Computed values

Formula & Space group & Method & Result \\
\hline
Hf6NiSn2 & P-62m & DFT (r2SCAN) & NN Hf–Ni separation 2.58 angstrom; NN Hf–Sn separation 2.98 angstrom \\
MnHf(AsO4)2 & I-4m2, no. 119 & r²SCAN+U & NN As–O separation 1.68 angstrom; NN Hf–O separation 2.13 angstrom; NN Mn–O separation 2.18 angstrom \\
Hf3CoRhCuAl3 & P-6, no. 174 & DFT (r2SCAN) & NN Cu–Al separation 2.47 angstrom; NN Hf–Co separation 2.67 angstrom; NN Rh–Al separation 2.67 angstrom \\
Tl2AgU2Te6 & C2/m, no. 12 & r²SCAN+rVV10 & NN U–Te separation 3.01 angstrom; NN Ag–Te separation 3.08 angstrom; NN Tl–Te separation 3.36 angstrom \\